Calculated properties

compound; symmetry; case; functional; Curie temperature T_C in the mean-field approximation (linear-response method) [K]; Weiss temperature from linear-response exchange parameters [K]
LuFe2CrO6; P1; transition: Curie; r2SCAN linear response; 1075; -887